First-principles data

## bare MgO(100), ligand transfer O* + TaF5 → O-TaF4* + F*, which hands F to a top Mg atom (originally bonded to 5 O), 1.41 nm² cell
RPBE//r²SCAN+rVV10 results
remark: not checked against measurements; a halogen has also taken the site of a surface O
reaction energy from the separated reactants to the product, at the best site found: -2.27 eV